Calculated properties

1T-SnSSe, -0.5% biaxial strain in the (0001) plane / PBE+D3(BJ) / CBM effective mass 0.33 m_e
Ge8S3Se4Te (space group Pm), +4.5% shear strain between [001] and [010] / GLLB-SC / CBM effective mass 0.26 m_e
Al2In4As5Sb (space group Cm) / r²SCAN / CBM effective mass 0.05 m_e
rubidium hafnium selenide (Rb4HfSe4) (space group P-43m) / optB88-vdW / CBM effective mass 0.38 m_e
ordered Sn0.5Si0.5S2 (space group I-4) / PBEsol / CBM effective mass 0.41 m_e
Ge4SSeTe2 (space group Pm) / PBE (remark: doubtful: the gap is so narrow that the bands may be inverted) / CBM effective mass 0.31 m_e
ordered AlP0.2As0.8 (space group R3m) / RPBE / CBM effective mass 0.33 m_e
ordered WS0.5Se1.5 (space group Pmn21), -0.75% biaxial strain in the (001) plane / LDA (remark: doubtful) / CBM effective mass 0.43 m_e
Mg4HfSnO8 (space group C2/m) / r²SCAN / CBM effective mass 0.38 m_e
TiMnO3-II, -1.5% biaxial strain in the (0001) plane / PBE (remark: doubtful) / CBM effective mass 2.59 m_e
Ga6Se5S (space group Cm) / PBE+D3(BJ) / CBM effective mass 0.12 m_e
Al2Ga3P4As (space group Cm) / LDA (remark: doubtful) / CBM effective mass 0.36 m_e
spinel Al2CdO4 / PBEsol+D3(BJ) / CBM effective mass 0.30 m_e
Rb2FBr (space group P4/mbm), -1% uniaxial strain along [100] / r²SCAN / CBM effective mass 0.42 m_e
barium lead titanium oxide (BaPbTi2O6) (space group P4/mmm), on the lattice of BaPbSn2O6 / r2SCAN+rVV10 (remark: doubtful) / CBM effective mass 0.74 m_e
orthorhombic Ti2La2O7 (space group Cmc21) / r²SCAN / CBM effective mass 1.56 m_e